Calculated properties

## KCoIrCl6 (C2)
r2SCAN+U+rVV10 results
paramagnetic Curie temperature θ_p: -0.67 K

## GaCr4S8 (F-43m)
r²SCAN results
ε_2 at 3 eV excluding the intraband (Drude) term: 6.9
ε_2 at 5 eV excluding the intraband (Drude) term: 7.4